Calculated properties

Q: What does r2SCAN give for CuZnGaS3 (Cm, No. 8)?
A: The bulk modulus is 82 GPa.

Task: estimate the r2SCAN result for the TaNi5(100) surface (C2/m, No. 12) (film 3.8 angstroms in thickness).
Answer: work function 4.72 eV

Task: estimate the PBEsol result for In substituting for Mg (10-fold site) in SrMg5Zn2 (Immm) (1 in 15).
Answer: density of states within about 0.4 eV of the Fermi level 0.463 states/eV per atom

Q: What does AM05 give for a Ni atom occupying a Cu lattice site (NiCu) (site 4 of 4) in CoCu (P3m1, No. 156) (25% Ni-doped)?
A: The density of states within about 0.4 eV of the Fermi level is 0.835 states/eV per atom, the spin polarisation near the Fermi level is -47.19 %, the net spin moment of the cell is 6.632 μB and the largest spin moment on one atom is 1.710 μB.

Q: What does r2SCAN give for RuPd3Ni2 (P2/m)?
A: The bulk modulus is 215 GPa.

Task: estimate the r2SCAN result for Mn4CoTe6 (R-3) (remark: doubtful).
Answer: bulk modulus 53 GPa

Q: What does PBEsol give for a Co atom occupying a Fe lattice site (CoFe) in KFeO2 (I-42d, No. 122) (1 out of 8)?
A: The substitution energy is 1.25 eV.

Task: estimate the r²SCAN+SOC result for a Mg atom occupying a Bi lattice site (MgBi) in Bi2Pd (Fm-3m, No. 225) (1 out of 16).
Answer: density of states within about 0.4 eV of the Fermi level 0.420 states/eV per atom